Calculated properties

compound, space group, system, method, remark, surface energy [J/m2]
trigonal Cd₂HgS₂Se, "P3m1, trigonal", "(11-20) slab, 6.4 Å slab", DFT (PBE), -, 0.29
O₂V(R), -, "(100) slab, 9.1 Å slab", DFT (r2SCAN), -, 0.75
M'-type O₄TaY, -, "(010) slab, 10.8 Å slab", DFT (PBE), doubtful: it includes the strain energy of another functional's geometry, 0.60
Ga5P2As2Sb, I-4m2, "(100) surface, 4.0 Å film", DFT (PBE), doubtful: it includes the strain energy of another functional's geometry, 0.44
orthorhombic ordered NbAs₀.₅P₀.₅, "Imm2, orthorhombic", "(010) slab, 3.4 Å slab", DFT (PBE), -, 1.79
tetragonal AgCuIn₄, "I422, tetragonal", "(100) slab, 6.8 Å slab", DFT (PBE), doubtful: it includes the strain energy of another functional's geometry, 0.53
monoclinic ordered Zr₀.₅Ti₀.₅Si, "P2₁/m, monoclinic", "(010) slab, 3.7 Å slab", MACE-MPA-0 (machine-learned potential), -, 1.81
tetragonal CuLaOS, "P4/nmm, tetragonal", "(100) slab, 8.0 Å slab", DFT (PBE), -, 0.67